Computed values

formula & case & theory & remark & result \\
\hline
α-quartz SiO2(0001) with a geminal silanol density of 9.7 nm⁻² & Si atom (in Cl5Si2; bonded to 2 Cl and Si, and to O of the surface) of the adsorbed product of the step O-H* + Si2Cl6 → O-Si(SiCl3)Cl2* + HCl (SiCl3 = trichlorosilyl), at a coverage of 0.70/nm² & PBEsol ΔSCF on r²SCAN+rVV10 geometries & not checked against measurements; the product may have lower forms & core-level Si 2p3/2 binding-energy shift (relative to Si bonded to 3 Cl and Si in gaseous Si2Cl6) -0.65 eV \\
bare monoclinic HfO2(-111) & Si atom (bonded to 3 H and N, and to O of the surface) of intact adsorbed SiH3(NiPr2), coverage 0.76 per nm² & PBEsol ΔSCF on r²SCAN+rVV10 geometries & not checked against measurements; at best metastable, as a reacted form is lower & core-level Si 2p3/2 binding-energy shift (relative to Si bonded to 3 H and N in gaseous SiH3(NiPr2)) -0.74 eV \\